crystal & space group & functional & mean bond length at the In site for 2-fold coordination [Å] & mean bond length at the Ga site for 2-fold coordination [Å] \\
\hline
Ga$_3$InN$_2$As$_2$ & Pm & PBEsol & 2.176 & 2.024 \\